Calculations on a (0001) slab of hexagonal Mg3YSc3 (space group No. 176) (10.5 Å film) with r²SCAN+D3(BJ)-ATM yield a surface formation energy of 1.19 J/m². With GGA-PBEsol, we obtain for a (100) slab of orthorhombic CrIr (space group No. 51) (8.3 Å film) a calculated band gap of 0.00 eV. Calculations on trigonal ZrPtSe2Te2 (space group No. 164) with mBEEF yield a density of states within about 0.4 eV of the Fermi energy of 0.294 states/eV per atom. Calculations on Sb substituting for Se (site 2 of 3) in Sn2GeS3Se3 (space group P3m1) (1 in 12) with DFT-LDA yield an energy of substitution of 1.02 eV. With r2SCAN meta-GGA, we obtain for iron substituting for gallium (6-fold site) in β-Ga2O3 (space group No. 12) (1 in 16) a calculated maximum gap around the Fermi energy of 2.107 eV and a calculated energy gap between occupied and unoccupied states of 2.107 eV. In experiments on undoped Ga2O3 (C2/m), the band gap is 4.8 eV (approximate). With HSE06 hybrid DFT, we obtain for tetragonal MgTiIrPt (space group No. 119) a density of states within about 0.4 eV of the Fermi energy of 0.221 states/eV per atom. Calculations on a (11-20) film of V2IrC (about 7 Å thick (on the ordered crystal's own axes), with Ru for the outermost Ir) with r2SCAN meta-GGA yield a work function φ of 4.00 eV. Calculations on Cu3Au-type Pt3In with AM05+SOC yield a density of states within about 0.4 eV of the Fermi energy of 0.711 states/eV per atom. Calculations on lead substituting for gallium (site 2 of 2) in monoclinic In3Ga2P4As (space group No. 8) (1 in 6) with HSE06 hybrid DFT yield a calculated maximum gap around the Fermi energy of 0.856 eV and a calculated energy gap between occupied and unoccupied states of 0.000 eV. Calculations on tetragonal SrCuMnGe2 (space group No. 119) with GGA-PBEsol yield a net spin moment of 0.66 μB per atom. Calculations on Heusler TiPd2In with r²SCAN+SOC yield a density of states within about 0.4 eV of the Fermi energy of 0.716 states/eV per atom. Calculations on a (111) slab of cubic Ni6Zn2N (space group No. 225) (8.3 Å film) with GGA-PBEsol yield a work function φ of 5.40 eV.